Computed values

## MgVO3 (space group Cmcm, no. 63)
HSE06 results
remark: without scattering by spins
HSE06 lattice thermal conductivity in the a direction at 600 K from the phonon BTE: 6.84 W m-1 K-1
κL along b at 600 K (BTE, HSE06): 5.48 W m-1 K-1
lattice thermal conductivity along the c axis at 600 K (BTE, HSE06): 7.42 W m-1 K-1
average lattice thermal conductivity without isotope scattering at 600 K from the Boltzmann transport equation using HSE06: 6.60 W m-1 K-1
κL along the highest-κL direction (BTE, HSE06, 600 K): 7.42 W m-1 K-1